Simulation summary

| formula | system | method | remark | result |
|---|---|---|---|---|
| reaction Rh(acac)(cod)* → Rh(cod)* + acac* on Rh(111) precovered with 10.2 H per nm² | 1.57 nm² cell, acac: acetylacetonate, cod: 1,5-cyclooctadiene | optB88-vdW//rev-vdW-DF2 | the same calculation in rev-vdW-DF2 missed its lab check on clean surfaces' barriers; DFT didn't follow the whole path | intrinsic activation energy of the surface step, from the adsorbed reactant 0.39 eV |
| Ir(CH2CHCH2)(CH2CHCH)(a) → Ir(CH2CHCH2)(a) + CH2CHCH(a) on the iridium (211) surface | - | rev-vdW-DF2 | this method missed its lab check | intrinsic activation energy of the surface step, from the adsorbed reactant 0.50 eV |
| CHCHCH(ads) → CHCCH(ads) + H(ads) on hexagonal MoSi2(10-11) (Si termination) | - | rev-vdW-DF2 | this method missed its lab check | intrinsic activation energy of the surface step, from the adsorbed reactant 1.26 eV |
| Mo(c-C(CHCH3)CHCHCHCHCH)* → Mo* + c-C(CHCH3)CHCHCHCHCH* on Mo(110) | - | RPBE//rev-vdW-DF2 | close to its periodic image, so may depend on the cell's size | intrinsic activation energy of the surface step, from the adsorbed reactant 0.49 eV |
| surface reaction BBB_ads → B2_ads + B_ads on single-crystal Ru(0001) | - | r2SCAN+rVV10//rev-vdW-DF2 | the same calculation in rev-vdW-DF2 missed its lab check | intrinsic activation energy of the surface step, from the adsorbed reactant 0.87 eV |
| decomposition of adsorbed Al(acac) to adsorbed Al and adsorbed acac on the (0001) surface of cobalt | acac: acetylacetonate | rev-vdW-DF2 | this method missed its lab check; the barrier may be far too high, as the path may not begin at the reactant's lowest pose | intrinsic activation energy of the surface step, from the adsorbed reactant 1.58 eV |
| reaction Al(Me-amd)Cl2* → Al(Me-amd)Cl* + Cl* on Al-terminated θ-CuAl2(001) | Me-amd: N,N'-dimethylacetamidinate | RPBE//rev-vdW-DF2 | - | intrinsic activation energy of the surface step, from the adsorbed reactant 0.39 eV; ETS relative to the gas-phase reactant 0.26 eV |
| bond-breaking step that turns adsorbed CH3CNCH3 into adsorbed CH3NCCH2 plus hydrogen adatom on Al/Sc-terminated Al3Sc(111) | - | rev-vdW-DF2 | this method missed its lab check | intrinsic activation energy of the surface step, from the adsorbed reactant 0.82 eV |
| dissociation of adsorbed CHOH into COH* and H* on Si-terminated CoSi2(111) | - | rev-vdW-DF2 | this method missed its lab check | intrinsic activation energy of the surface step, from the adsorbed reactant 1.18 eV |
| the reaction SiFN(CH3)2* → N(CH3)2* + SiF* on Si-terminated TaSi2(10-12) | - | r2SCAN+rVV10//rev-vdW-DF2 | the same calculation in rev-vdW-DF2 missed its lab check | intrinsic activation energy of the surface step, from the adsorbed reactant 0.43 eV |
| SiCl4* → SiCl3* + Cl* on the Si-terminated tetragonal WSi2(112) surface | - | rev-vdW-DF2 | this method missed its lab check; the saddle is mainly another motion than the bond's breaking | intrinsic activation energy of the surface step, from the adsorbed reactant 0.43 eV; ETS relative to the gas-phase reactant 0.02 eV |
| elementary step SiO* → O* + Si* on the Ni-terminated (100) surface of δ-phase Ni2Si in the b < a < c axis setting | - | rev-vdW-DF2 | this method missed its lab check | intrinsic activation energy of the surface step, from the adsorbed reactant 0.75 eV; ETS relative to the gas-phase reactant -1.72 eV |
| SiH3OCH(CH3)2(ads) → CH3CH(CH3)O(ads) + SiH3(ads) on C49-TiSi2(021) (Si termination, a < c < b) | - | RPBE//rev-vdW-DF2 | DFT didn't follow the whole path; the reactant is unbound in this method, so this means little | intrinsic activation energy of the surface step, from the adsorbed reactant 1.01 eV |
| reaction AlH(iPr-amd)* → AlH* + iPr-amd* on Cu(111) | iPr-amd: N,N'-diisopropylacetamidinate | optB88-vdW//rev-vdW-DF2 | the same calculation in rev-vdW-DF2 missed its lab check; DFT didn't follow the whole path | intrinsic activation energy of the surface step, from the adsorbed reactant 1.59 eV |
| bond-breaking step that turns adsorbed AlHF into adsorbed AlF plus hydrogen adatom on Al/Rh-terminated RhAl(110) | - | r2SCAN+rVV10//rev-vdW-DF2 | the same calculation in rev-vdW-DF2 missed its lab check; a bond is so stretched that an adsorbate may be little more than its pieces | intrinsic activation energy of the surface step, from the adsorbed reactant 0.02 eV |
| cyclo[CCCHCHCH]* → CCHCHCHC* on Si-terminated Mo3Si(110) | - | optB88-vdW//rev-vdW-DF2 | the same calculation in rev-vdW-DF2 missed its lab check | intrinsic activation energy of the surface step, from the adsorbed reactant 1.06 eV |
| the reaction SiHN(CH3)2* → N(CH3)2* + SiH* on Si-terminated PtSi(011) (axes b < a < c) | - | r2SCAN+rVV10//rev-vdW-DF2 | the same calculation in rev-vdW-DF2 missed its lab check | intrinsic activation energy of the surface step, from the adsorbed reactant 0.69 eV |
| Mo(NH)(OH)* → Mo(NH)* + OH* on the Mo/N-terminated β-Mo2N(001) surface | - | r2SCAN+rVV10//rev-vdW-DF2 | the same calculation in rev-vdW-DF2 missed its lab check; the program warned about an electronic state | intrinsic activation energy of the surface step, from the adsorbed reactant 1.64 eV |